Calculated properties

At the HSE06 level, Mg5Zr4 (space group I4/mmm, tetragonal) (under biaxial strain of -1% in the (110) plane) shows an atomic volume of 22.5 A^3/atom.

According to HSE06+D3(BJ), CH6F6N3As (space group R-3m, rhombohedral) (at a pressure of 4.5 GPa) has a theoretical band gap Eg of 5.17 eV.

According to rVV10, Cu3Au-type InNi3 has an electronic DOS in a window of about ±0.2 eV centered on the Fermi energy of 1.014 states/eV per atom, a mean carrier speed at the Fermi energy of 2.301 10⁵ m/s, a spin polarization P close to the Fermi level of -52.63 % and a highest spin moment of any atom of 0.261 μ_B.

According to AM05, CdCu2GeTe4 (space group Ama2, orthorhombic) (remark: doubtful: it includes the strain energy of another functional's geometry) has a formation enthalpy of 0.02 eV per atom.

At the vdW-DF-cx level, MgV2O5 (space group Cmcm) shows a net magnetization of 0.25 μB/atom.

At the BEEF-vdW level, BaGeLi2SSe3 (space group P1, triclinic) shows a conduction-band effective mass of 0.43 m₀.

At the PET-OMat-S (machine-learned potential) level, FeHfPd6 (space group P4/mmm, tetragonal) (under biaxial strain of -1.6% in the (001) plane) shows an elastic strain energy of 5.702 meV/atom and a ⟨σ∥⟩ (tension positive) of -3.887 GPa.

At the MACE-MPA-0 (machine-learned potential) level, V3In (space group P63/mmc) (remark: without LO-TO splitting) shows a highest phonon wavenumber at q = 0 (without LO–TO splitting) of 192 cm⁻¹.

At the SevenNet-l3i5 (machine-learned potential) level, C7H6N2O8 (space group C2, monoclinic) (remark: doubtful: it includes the strain energy of another functional's geometry) shows a formation enthalpy of -0.48 eV per atom.

At the PBEsol level, Cr3Fe5 (space group Cmmm, orthorhombic) (under biaxial strain of +2% in the (001) plane) (remark: doubtful) shows a longest Cr–X distance (X = first-shell neighbor) of 2.540 Å and a perpendicular strain ε⊥ along the (001) normal of -2.410 %.

At the HSE12s level, 413 MAX phase AlN3Ti4 shows a theoretical band gap Eg of 0.00 eV. Measurements on it find a band gap of 0 eV (a metal, no gap).

According to PET-OMat-S (machine-learned potential), Mn7Ge (space group Fm-3m) has an atomic volume of 12.0 A^3/atom.

At the PBEsol level, CoIrTi4 (space group P4/mmm, tetragonal) (+1.2% shear deformation between [100] and [001]) shows a mean NN distance of 2.598 Å, a shortest Ti–neighbor distance in the first coordination shell of 2.551 Å and a longest Ti–X distance (X = first-shell neighbor) of 3.324 Å.

At the r2SCAN level, N2Ra (space group C2/c, monoclinic) (under biaxial strain of +1.5% in the (010) plane) shows a unit-cell edge length a of 7.463 Å, a lattice parameter b of 4.461 Å, a c of 7.651 Å, a theoretical density of 6.858 g/cm^3, a mean NN distance of 1.733 Å and a shortest Ra–neighbor distance in the first coordination shell of 2.741 Å.

According to GLLB-SC, 1T-PtS2 (under biaxial strain of +2% in the (10-10) plane) has a hole conductivity effective mass (directional harmonic mean) of 0.584 m₀.

According to r2SCAN+rVV10, tetragonal CHN (space group I4mm) (at 3 GPa) has a conduction-band effective mass of 1.14 m₀.